DFT results

GGA-PBEsol predicts that AuCu3Sn4 [No. 164] (remark: without LO-TO splitting) has a maximum zone-center phonon frequency (no LO-TO splitting) of 233 cm⁻¹.